DFT results

Calculations on InAuHf(001) (Cmcm) (6.8 Å thick film) with HSE (remark: doubtful: it includes the strain energy of another functional's geometry) yield an E_surf of 1.34 J/m2.
Calculations on the (110) surface of VRh3Ga2 (P4/mmm) (4.0 Å film) with SevenNet-l3i5 (machine-learned potential) yield an E_surf of 1.51 J/m2.
Calculations on a neutral C vacancy in Si₃C (P3̄m1) (32-atom supercell) with HSE yield a near-Fermi-level density of states (DOS, window half-width ≈ 0.4 eV) of 0.130 states/eV per atom.
Calculations on a neutral native P interstitial in Al₂In₂N₃P (Pm) (32-atom supercell, referenced to the pure elements) with GGA-PBEsol yield a formation energy E_f of 2.03 eV.